Computed values

We ran MS0 on HfZrO4 (space group I41/a) and found that its mixing energy relative to HfO$_{2}$ and ZrO$_{2}$ in the P42/nmc structure is 0.755 meV per atom.